Calculated properties

When hexagonal niobium disilicide is calculated with r2SCAN-L, the net magnetization is 0.00 Bohr magnetons per atom.
When Mn2Al3Si3O11(OH)3 [P21/m] is calculated with r2SCAN0 (remark: in its own antiferromagnetic order), the net magnetization is 0.00 Bohr magnetons per atom.
We ran revTPSS on hexagonal CrH [P63/mmc] and found that its net magnetization is 0.00 Bohr magnetons per atom.
When HgCr2Se4 [Fd-3m] is calculated with PBE, the net magnetization is 0.86 Bohr magnetons per atom. Measurements on it find a saturation moment per atom of 0.8 μB (spinel).